Calculated properties

* zincblende zinc monosulfide, sulfur-on-zinc antisite, charge state 0, C_3v symmetry: PBEsol at r2SCAN's lattice (remark: the structure may be metastable in r2SCAN; the structure changed as it relaxed; may depend on the cell's size and k-points) ⟨d(S–S)⟩ over 3 S neighbors of the defect S 2.340 Å